First-principles data

When ordered Ta0.5Nb0.5N in Pmma (-1% [010] uniaxial strain) is calculated with LAK, the calculated VBM–CBM gap is 0.00 eV.

When HgPbSTe in R3m is calculated with HSE03, the calculated VBM–CBM gap is 0.46 eV.